compound	space group	system	measured	functional	remark	result
PdCo2RuSi8	P4/mmm	at 4 GPa	-	PET-OMAD-S (machine-learned potential)	-	mean atomic volume 13.5 Å³ per atom
Zn5C2Te	P-62m	-	-	PBE+D3	-	mean atomic volume 16.5 Å³ per atom
NbGe3	Pm-3n	-	-	PET-OMat-S (machine-learned potential)	-	mean atomic volume 17.2 Å³ per atom
VCoO4	Cmmm	(010) in-plane biaxial strain of +1%	-	RPBE	-	density of states within about 0.2 eV of the Fermi energy 0.501 states/eV per atom
LuNbO4	P-4m2	-	-	DFT-PBEsol	-	min. optical phonon freq. at Γ (imag. as negative) -173.7 cm⁻¹
Ni2Hg3Sb3	Pn-3m	-	-	DFT-PBE	-	magnetization M 0.00 μB/atom
MoSTe	R3m	at 1 GPa	-	PBE+D2	-	hole effective mass (harmonic mean over directions) 0.853 m0
In2Pd3PCl	R3m	at 5 GPa	-	DFT-PBEsol	-	relative volume variation -5.101 %
InCa2Sb	Amm2	-	-	PET-OMAD-S (machine-learned potential)	-	Voigt–Reuss–Hill shear modulus 19.13 GPa; polycrystalline Young's modulus (Hill) 49.08 GPa; polycrystalline Poisson's ratio ν (Hill average) 0.283; polycrystalline longitudinal elastic wave velocity vl 3.744 km/s; transverse elastic wave velocity in the polycrystal 2.059 km/s; Debye temperature derived from elastic moduli 222.1 K
TiN	-	constrained to the HfN lattice	-	DFT-PBE	without LO-TO splitting	highest phonon wavenumber at q = 0 (without LO–TO splitting) 292 cm⁻¹
FeEu2O3	C2/c	-	-	PBE+U	-	a 5.429 Å; lattice parameter b 11.17 Å; unit cell dimension c 12.48 Å; β (conventional cell) 96.70 °
YSeH	P-6m2	(0001) in-plane biaxial strain of +1.5%	-	DFT-PBE	without LO-TO splitting	highest phonon wavenumber at q = 0 (without LO–TO splitting) 984 cm⁻¹
HfWO4	Cmmm	-	-	DFT (LDA)	-	density of states within about 0.2 eV of the Fermi energy 0.701 states/eV per atom
PbSnSTe	R3m	at 6 GPa	-	SCAN	doubtful: the gap is so narrow that the bands may be crossed or inverted	calculated smallest valence-to-conduction band gap at the same k-point 0.153 eV
IrMnSb	F-43m	on the lattice of NiMnSb	-	DFT-PBEsol	-	incompressibility 268 GPa
NbZrSrBaO6	F-43m	-	-	TPSS	-	density of states within about 0.2 eV of the Fermi energy 0.205 states/eV per atom
Ti5Al2C3	R-3m	+3% biaxial strain in the (0001) plane	-	DFT-PBEsol	-	mean atomic volume 13.5 Å³ per atom
Cd2AsBr	-	ultrathin sheet, in-plane uniaxial ε = +2.4%, ⊥ shortest lattice translation	-	DFT-r2SCAN	doubtful: the result may owe much to the strain of another method's geometry	ionization potential (IP) 4.49 eV
A15 PtNb3	Pm-3n	(111) biaxial strain, ε∥ = +3%, ε⊥ = 0	unstrained PtNb3 (A15, Pm-3n): band gap 0 eV (a metal, no gap)	DFT-PBE	-	calculated Eg 0.00 eV
GeSi2	C2/m	(001) biaxial strain, ε∥ = -4.5%, ε⊥ = 0	-	GFN1-xTB (tight binding)	-	strain energy per atom 65.06 meV per atom; mean in-plane stress (negative in compression) -11.35 GPa
NbAlSr2O6	P4/mmm	-	-	DFT-PBEsol	-	Voigt–Reuss–Hill shear modulus 114.4 GPa; polycrystalline Young's modulus (Hill) 282.3 GPa; c11 358.8 GPa; c12 96.71 GPa; c13 99.83 GPa
L12 NbCo3	Pm-3m	-	-	MACE-MPA-0 (machine-learned potential)	-	polycrystalline longitudinal elastic wave velocity vl 6.411 km/s; transverse elastic wave velocity in the polycrystal 3.414 km/s; Debye temperature derived from elastic moduli 493.8 K
Cu3Au-type PtNi3	-	-	-	DFT-PBE	-	c44 121.7 GPa; maximum atom-resolved spin moment 0.742 μB; polycrystalline Poisson's ratio ν (Hill average) 0.306; polycrystalline longitudinal elastic wave velocity vl 4.970 km/s; transverse elastic wave velocity in the polycrystal 2.629 km/s; Debye temperature derived from elastic moduli 379.4 K
Sn2Au3Ag3	P-6m2	-	-	DFT-r2SCAN	-	mean atomic volume 19.0 Å³ per atom